Calculated properties

We ran HSE06-D3(BJ) on the band of the O-H stretch of weakly hydrogen-bonded OH bonded to Si (the higher in wavenumber of 2 such; one mode per cell) at the reacting site before the step O-HfBr3* + NH3 → O-HfBr2(NH2)* + HBr (earlier: HfBr4 binds at O-H and loses Br as HBr) on α-cristobalite SiO2(101) surface with 4.9 single silanol groups per nm² (1.6 nm² cell) and found that its mean length of the bonds involved in the stretch is 0.959 Å.